rev-vdW-DF2 gives the reaction IrCp(CO)2* → Ir(CO)2* + (Cp)* on Ir(111) precovered with 3.7 NH per nm² (simulation cell of 1.61 nm² in the surface plane) (remark: the layer has a lower arrangement that the search missed; the search may have missed a lower arrangement of the layer) an Ir–C distance in the transition state, breaking bond of 2.66 Å, a magnitude of the imaginary frequency at the transition state in the rigid-slab approximation of 203 1/cm, a transition-state net Bader charge of the adsorbate of -0.24 e and a ZPVE correction to the forward barrier height of -0.05 eV.